crystal & system & method & remark & result \\
\hline
amorphous Al$_2$O$_3$ on an amorphous In$_3$GaZn$_2$O$_8$ substrate & O atom (bonded to 2 Al at 1.71 to 1.73 Å and 1 In at 2.24 Å; 0.6 Å into the amorphous In3GaZn2O8 from the interface) in a stack & PBEsol ΔSCF on HSE06 geometries & atoms' shifts narrowly missed their lab check; one small model of the interface & ΔBE(O 1s) vs. the amorphous In$_3$GaZn$_2$O$_8$ interior mean 0.19 eV; initial-state O 1s CLS (vs. a-In$_3$GaZn$_2$O$_8$ interior average) -0.86 eV; final-state screening component of the O 1s XPS shift from the mean line in the bulk-like region of the amorphous In$_3$GaZn$_2$O$_8$ 1.05 eV \\
sapphire (Al$_2$O$_3$) & $\mathrm{Rh_{Al}}$, charge 0, atom: O with 3 Al at 1.85 to 2.01 Å and 1 Rh at 2.02 Å, 2.0 Å from the defect & PBEsol ΔSCF on r2SCAN geometries & such values missed their lab check & E$_B$(O 1s) − E$_B$(O 1s, perfect crystal) 0.11 eV \\